Computed values

At the SCAN+rVV10 level, Sn incorporated on the Ta sublattice (SnTa) in rhombohedral TaBiBa<sub>2</sub>O<sub>6</sub> (1 in 4) shows a highest spin magnetic moment among all atomic sites of 0.065 μ_B.

According to DFT (PBEsol), WMnCu<sub>6</sub>Se<sub>8</sub> (space group #115) has a highest spin magnetic moment among all atomic sites of 2.918 μ_B.